Computed values

r²SCAN run on low-density non-crystalline InGaZnO4 (mass density 5.24 g/cm³), O atom (bonded to 3 In and 1 Zn; 3.80 Å from the defect) at an O vacancy holding one H (charge +1; as H on metal; the missing O was bonded to 2 In and 1 Zn; nearest metals In at 2.0 Å, In at 2.1 Å, Zn at 2.2 Å, Zn at 3.1 Å and Ga at 3.2 Å) (remark: such values missed their lab check; a learned potential made the glass) finished: ¹⁷O quadrupole coupling constant (C_Q) = 4.00 MHz, quadrupolar asymmetry parameter ηQ = 0.37